compound, space group, system, functional, remark, WF [eV]
manganese gallium selenide (Mn2Ga2Se5), -, "substitutional Si on the Ga site in a sheet, x_Si = 12.5%", PBEsol, not the ground state; doubtful, 3.77
intermetallic NbAu2Ag, "R3m, no. 160", "(11-20) facet, 5.8 Å thick layer", PBEsol, -, 4.56
titanium selenide (Ti2Se3), "P21/m, no. 11", "(010) facet, 8.8 Å thick layer", LDA, -, 4.99
intermetallic Au2Cu, -, "(001)-oriented slab, roughly 11 Å in thickness, outermost Au sites occupied by Pd", PBEsol, -, 5.17
HfAuCuIn, F-43m, "(110) surface, 9.2 Å film", WC, -, 4.56
intermetallic VPd2Ag, "P4/mmm, no. 123", "(110) facet, 9.8 Å thick layer", PBEsol, -, 4.64
yttrium gold copper silicide (YAuCuSi2), -, "(100)-oriented slab, slab thickness of about 10 Å", vdW-DF3-opt2, -, 4.44
intermetallic Ba2LaAg6, "P6/mmm, no. 191", "(10-10) facet, 21.6 Å thick layer", HSE06, -, 2.80
Zr3Ti3SiAs2, "P-62m, no. 189", "(10-10) facet, 12.0 Å thick layer", r²SCAN, -, 3.63
intermetallic TiNb10, "C2/m, no. 12", "(001) facet, 6.2 Å thick layer", r²SCAN+D3(BJ)-ATM, -, 3.78
TaNb2W8, C2/m, "(001) surface, 13.7 Å film", PBEsol, -, 3.98
intermetallic NiAgCu4Al2, "R3m, no. 160", "(11-20) facet, 8.3 Å thick layer", PBEsol, -, 4.84
intermetallic CrIrNi, -, "(010)-oriented slab, ca. 8 Å thick, in the ordered crystal's own setting, outermost Cr sites occupied by V", r²SCAN, -, 5.12
EuCrO4, I41/amd, "(100) surface, 7.3 Å film", SOGGA, -, 4.58
intermetallic La4Ir2Rh, "C2/m, no. 12", "(110) facet, 12.2 Å thick layer", r²SCAN, -, 2.55
intermetallic TaW4Mo4, -, "(100)-oriented slab, ca. 10 Å thick, in the ordered crystal's own setting, outermost Mo sites occupied by Nb", HSE06, -, 4.00